DFT results

(101) face of alpha-cristobalite SiO₂ carrying 4.9 hydroxyls per square nanometre as single silanols, F atom (bonded to Nb; accepting an H bond from O; one of 4 alike) of intact adsorbed NbF5, coverage 0.61 per nm² | r²SCAN ΔSCF on r²SCAN+rVV10 geometries (remark: not checked against measurements) | F 1s BE shift from the 5-atom average of F bonded to Nb in gas-phase NbF₅ -1.46 eV | F 1s CLS, initial-state component, relative to F bonded to Nb in NbF₅(g), 5-atom mean -0.64 eV | final-state relaxation contribution to the F 1s core-level binding-energy shift vs. gaseous NbF₅ (F bonded to Nb, mean over 5 such atoms) -0.82 eV